DFT results

Task: estimate the DFT (PBE) result for neutral antisite Si on the Pt sublattice (Si_Pt) in TiPtPd2Si4 (space group Pm) (32 atoms per supercell).
Answer: density of states within about 0.4 eV of the Fermi energy 0.411 states/eV per atom

Q: What does DFT (r2SCAN) give for a neutral Ga-on-Al antisite in InGa2AlSb4 (space group P1) (32-atom cell)?
A: The average outward relaxation of the first-neighbor shell around the defect is -0.011 Å and the largest displacement magnitude among host-lattice atoms is 0.015 Å.